Computed values

Q: What does HSE give for monoclinic TlBi(PO4)2 [Pm]?
A: The computed band gap is 1.32 eV.